Computed values

Crystal, Space group, System, Functional, Remark, Result
vacuum-separated ZrO2 (100) slab containing 16 cation planes and constructed from the tetragonal structure (space group P42/nmc), -, "Miller indices referred to a 3.6 × 3.6 × 5.2 Å cell, clean surface", r²SCAN+rVV10, this method missed its lab check, "Δd_7,8/d_bulk (cation layers counted from the surface, average of both surfaces) -3.7 %; Δd_8,9/d_bulk (cation layers counted from the surface, average of both surfaces) 3.2 %"
"cleavage of fluorine from surface-bound CH3F, with CH3 and F both staying adsorbed, on NbSi2(10-12) terminated by silicon", -, -, r²SCAN+rVV10//rev-vdW-DF2, not checked against measurements, reaction energy at infinite separation of the adsorbed species -2.49 eV
"aqueous cleavage of the In-O bond of In(OH)2(H2O)-OSn(OH)3 (a cluster model of an oxide of In, Ga, Zn or Sn, such as IGZO or ITO) by water", -, "hydrolysis in pure H₂O, 3 explicit waters in addition to the reactants", r²SCAN-D4/SMD//B3LYP-D4, "this method missed its lab check; the metal has fewer neighbors than in many solids, so may react far more easily than its film; the metal may hold too few waters; ωB97M-V's barriers on metals are below measured ones; forms with a further bridge, which can be much lower, were left out", Gibbs free energy of activation ΔG‡ at 25 °C for the greatest climb from the reactants or any previously reached minimum 29.6 kJ/mol; log10 of the per-bond transition state theory rate in s⁻¹ at 25 °C in pure H2O 7.6
O vacancy in a stack of monoclinic HfO2(001) sandwiched between TaN(001) electrodes, -, "in the m-HfO2 dielectric, 6.2 Å from the terminating plane of the electrode at interface 2, first shell of 3 Hf, density per area 7.5×10¹³ cm⁻²", HSE06 hybrid DFT, one site in one model, "charge state adopted at the electrode's Fermi energy 0.00 e; shortest distance across the vacancy, Hf-Hf 3.26 Å"
bare RuAl (110) substrate, -, "Hf atom (bonded to 4 Cl, and to Al of the surface) of intact adsorbed HfCl4, adsorbed at an areal density of 1.00/nm²", r²SCAN on r²SCAN+rVV10 geometries, "at best metastable, as a reacted form is lower", "Q_Bader of Hf (ground state) 1.76 e; q_Bader(Hf) with the core hole (hole charge included) 1.24 e; ΔN_Bader of the adsorbate (core-hole state minus ground state, overestimates charge transfer) 1.33"
germanium, Fd-3m, "copper interstitial at the 90° Shockley partial, Burgers vector 1/6⟨112⟩, line along ⟨110⟩, glide plane (111), core structure: glide set, with the double-period reconstruction, one defect per 16.1 Å of line", HSE06 on r²SCAN geometries, the same calculation in r2SCAN missed its lab check in Si; an electronic state is unsure, "dislocation binding energy with the Fermi level at the middle of the band gap, positive if attractive, defect charge +1 in the bulk and -1 at the dislocation core 0.51 eV; defect–dislocation binding energy for q = +1, positive for attraction 0.49 eV"
α-cristobalite SiO2(101) surface with a single-silanol density of 4.9 nm⁻², -, "reaction Hf-O-H* + Hf(NMe2)4 → Hf-O-Hf(NMe2)3* + HNMe2 (next cycle's ligand exchange; following O-H* + HfCl4 → O-HfCl3* + HCl and then O-HfCl3* + H2O → O-HfCl2(OH)* + HCl and then O-HfCl2(OH)* + H2O → O-HfCl(OH)2* + HCl and then O-HfCl(OH)2* + H2O → O-Hf(OH)3* + HCl; the grafted Hf is bonded to one O and one OH of the surface), 1.63 nm² supercell", ωB97M-V//r²SCAN+rVV10, not checked against measurements, "adsorption energy before reaction, E(adsorbed) − E(separated) -2.22 eV; energy of reaction from isolated reactants to isolated products, at the best site identified -1.70 eV"
"HfO2:Sn (Pca2₁, Sn on 6.25% of cation sites)", -, "film orientation (001), -2% biaxial strain, Hf30Sn2O64 simulation cell, one quasi-random structure", r²SCAN+rVV10, not checked against measurements, lattice constant a 5.130 Å; b-axis lattice parameter 4.915 Å; lattice constant c 5.111 Å
"W/o-Hf0.5Zr0.5O2/W stack in short circuit ((001)-oriented Pca2_1 film, (110)-oriented metal)", -, "single-domain ordered alloy film of 8 cation planes, atomically sharp contacts to bcc tungsten strained to match it, P with respect to cubic fluorite, 1/2 additional nitrogen per outermost cation at the upper contact, polarized toward that contact", LDA on r²SCAN+rVV10 geometries, not checked against measurements; includes any change in the interface's reconstruction, "formation energy with respect to the stoichiometric interface and N2 at 0 K, without corrections -2.50 eV per N added"
hydroxylated α-Al2O3(0001) surface with 15.3 bridging OH groups per nm², -, "Cl atom (in Cl2Zr; bonded to Zr; accepting an H bond from O) of the adsorbed product of the step O-H* + O-ZrCl3* → (O)2ZrCl2* + HCl (earlier: ZrCl4 binds at O-H and loses Cl as HCl), adsorbed at an areal density of 0.73/nm²", HSE06 ΔSCF on r²SCAN+rVV10 geometries, "its lab check passed, but had no case like this; the product may have lower forms", "Cl 2p3/2 BE (vs. E_vac of the adsorbate-free surface, one-point calibration to experiment) 202.69 eV"
amorphous Si3N4 surface with 4.3 NH2 nm⁻² and 4.3 NH nm⁻², -, "reaction [C2H3O2]* + Ru(EtCp)(NC4H4) → EtCp* + [C2H3O2]Ru(NC4H4) (Ru(EtCp)(NC4H4) = (ethylcyclopentadienyl)(pyrrolyl)ruthenium) at a full inhibitor layer of acetic acid (bound by AcOH + NH2* → C2H3O2* + NH3; 4.3 per nm²), 1.16 nm² surface unit cell, gas-phase pressure of 10 Pa", transition-state theory on optB88-vdW//r²SCAN+rVV10, "not checked against measurements; from a constrained structure, not a true saddle; its edge-sharing tetrahedra may be unusually reactive; one patch of a glass that a learned potential made; the slab has a lower form; with estimated vibrations", base-10 logarithm of the unimolecular rate constant from the adsorbed state in s⁻¹ at 250 °C -40.1
surface step H2* + F* → HF* + H* on an Mo(110) slab carrying 7.1 preadsorbed F atoms per nm², -, supercell area of 1.12 nm², r²SCAN+rVV10//rev-vdW-DF2, "the same calculation in rev-vdW-DF2 missed its lab check on clean surfaces' barriers; the layer rearranges into a higher form than its reference, and a lower one may exist; an adsorbed state may be short-lived", reverse activation barrier from the separately adsorbed products 0.46 eV
reaction Ru(PhEt)(chd)* → Ru(chd)* + PhEt* on Ru(10-11), -, "PhEt: ethylbenzene, chd: 1,3-cyclohexadiene", harmonic transition-state theory on r²SCAN+rVV10//rev-vdW-DF2, "the same calculation in rev-vdW-DF2 missed its lab check on barriers; the path may rise further; only an estimate, as no saddle converged", "log10 of the forward rate coefficient in s⁻¹ at 200 °C 4.9; log10 of the forward rate coefficient in s⁻¹ at 300 °C 6.3; log10 of the forward rate coefficient in s⁻¹ at 400 °C 7.3; log10(k_rev/s⁻¹) at 300 °C, per site at unit coverages -24.6; log10 of the reaction probability per gas-surface collision at 300 °C 0.0"
surface decomposition of SiHN(CH3)2* to SiN(CH3)2* + H* on the Si termination of tetragonal-phase MoSi2(112), -, -, harmonic transition-state theory on optB88-vdW//rev-vdW-DF2, "the same calculation in rev-vdW-DF2 missed its lab check on barriers; a lower path, on which other bonds change too, may exist; the barrier may be too low, as DFT didn't follow the whole path", "log10(k_rev/s⁻¹) at 300 °C, per site at unit coverages 6.6"
a free-standing (010) film of 6 cation layers cut from polar orthorhombic (Pca21) Hf0.5Zr0.5O2, -, "polar axis c, Hf and Zr in alternate planes, with 2 NH3 taken up on each face per 27 Å² cell", one-shot HSE06 on r²SCAN+rVV10 orbitals and geometries, not checked against measurements; the lowest empty level may be a vacuum state; sensitive to the arrangement of H; the k-mesh can miss a band edge, "depth of the conduction band minimum below the vacuum level, averaged over both faces 0.57 eV; theoretical bandgap (counting any surface states) 4.77 eV"
K4P3, Cmcm, "relaxed using the r2SCAN functional, a the shortest axis and c the longest", HSE06 hybrid DFT, "without dispersion, so weakly bound layers or chains may lie too far apart", average Fermi velocity 3.72 ×10⁵ m/s